DFT results

According to r2SCAN+rVV10, a shorted capacitor of polar (Pca21) Hf0.5Zr0.5O2 (001) on Ti-ended TiN(111) and under W(110) (8 cation planes thick, ordered alloy, rock-salt TiN and bcc W strained to fit the film, abrupt single-domain model, polarization counted from cubic fluorite, polarized away from the top interface) (remark: not checked against measurements; the film became distorted at an interface) has an Ez in the film (+z along the out-of-plane polarization) of -5.8 MV/cm.
At the LAK on r2SCAN geometries level, a Zn atom (bonded to 4 O; 2.94 Å from the defect) at an O vacancy (charge +2; the missing O was bonded to 2 In, 1 Ga and 1 Zn; nearest metals In at 2.4 Å, In at 2.5 Å, Ga at 2.6 Å, Zn at 2.9 Å and Zn at 3.0 Å) in amorphous 3:2:1 indium-gallium-zinc oxide (remark: such values missed their lab check; a learned potential made the glass) shows a ⁶⁷Zn quadrupolar coupling constant C_Q of 28.0 MHz.